## Al4 Cu1 Ge2 La1 in R$\bar{3}$m, #166
DFT-r2SCAN results
formation energy from the elements: -0.4 eV atom⁻¹